{"formula": "Ag2Ca3Ir2N2Sr", "sg": "Fmmm, #69", "xc": "r2SCAN", "formation energy [eV per atom]": -0.6}
{"formula": "AlAu2GaSr", "sg": "I-4m2, #119", "xc": "MACE-MPA-0 (machine-learned potential)", "formation energy [eV per atom]": -0.6}